formula & case & functional & remark & initial-state ⟨EB(defect) − EB(no defect)⟩ for the O 1s level of the same atoms [eV] \\
\hline
melt-quenched amorphous InGaZnO₄ (quench rate 3 K/ps) & 12 O atoms (those within 4 Å of the defect) at an O vacancy (charge 0; the missing O was bonded to 2 In and 1 Ga; nearest metals Ga at 1.6 Å, In at 1.8 Å, In at 2.4 Å, Ga at 3.3 Å and Zn at 3.4 Å) & r2SCAN & not checked against measurements; a learned potential made the glass & -0.07 \\